{"compound": "BeCuAuSiSe4", "space_group": "I-4, #82", "method": "SCAN", "hole mass (harmonic mean over directions) [m_e]": 0.235}
{"compound": "HfZrTiS6", "space_group": "Cm, #8", "system": "under uniaxial strain of -2.4% in the [010] direction", "method": "rVV10", "remark": "without LO-TO splitting", "top optical phonon [cm⁻¹]": 338}
{"compound": "Cu2GaAsSe4", "space_group": "I-42m", "method": "PET-OMat-S (machine-learned potential)", "volume [Å³ per atom]": 24}
{"compound": "Fe5Pb", "space_group": "P-3m1", "method": "r2SCAN meta-GGA", "density of states within about 0.2 eV of the Fermi level [states/eV per atom]": 0.507, "spin polarisation near the Fermi level [%]": -32.78, "largest spin moment on one atom [μB]": 2.921}
{"compound": "BaSi2", "space_group": "P6/mmm, #191", "system": "under uniaxial strain of +1% in the [11-20] direction, other dimensions fixed", "method": "HSE06 hybrid DFT", "lowest optical phonon at the zone centre (negative if imaginary) [cm⁻¹]": -112.3}
{"compound": "Rb2AsCl5", "space_group": "I4mm", "method": "r²SCAN+D4", "energy of formation [eV per atom]": -1.6}
{"compound": "PdNiAuIn", "space_group": "Pmmm", "system": "-2% biaxial strain in the (001) plane", "method": "OFR2", "remark": "doubtful", "mean Fermi velocity [10⁵ m/s]": 4.172}
{"compound": "Ag2FeSiS4", "space_group": "Fmm2", "method": "rev-vdW-DF2", "remark": "doubtful: it includes the strain energy of another functional's geometry", "energy of formation [eV per atom]": -0.4}
{"compound": "BaPdSiGe2", "space_group": "I4mm, #107", "method": "HSE06 hybrid DFT", "volume [Å³ per atom]": 21}
{"compound": "Na2AgAsO4", "space_group": "I-4, #82", "method": "r2SCAN meta-GGA", "energy of formation [eV per atom]": -1.5}
{"compound": "BaLaTe2", "space_group": "P4/mmm, #123", "method": "optB86b-vdW", "calculated band gap [eV]": 0.0}
{"compound": "Nb2Ru6B", "space_group": "Fm-3m, #225", "method": "HSE12", "density of states within about 0.2 eV of the Fermi level [states/eV per atom]": 0.179}